{"formula": "orthorhombic Ni5Ta", "sg": "Cmmm", "xc": "PET-OMat-S (machine-learned potential)", "enthalpy of formation [eV per atom]": -0.24}
{"formula": "monoclinic Rb4TeSSe4", "sg": "Cm", "xc": "DFT-HSE06", "calculated VBM–CBM gap [eV]": 1.79}
{"formula": "Na2LiRhH6", "sg": "P-3m1", "case": "neutral Li-on-Na antisite, 60-atom cell", "xc": "DD-PBE0", "calculated largest spacing between adjacent energy levels near the Fermi level [eV]": 5.282, "calculated energy of the lowest unoccupied state relative to the highest occupied state [eV]": 5.282}
{"formula": "BaRuSbO6", "sg": "P312", "case": "neutral Ba interstitial, 27-atom cell", "xc": "B3PW91", "remark": "doubtful", "calculated largest spacing between adjacent energy levels near the Fermi level [eV]": 1.644}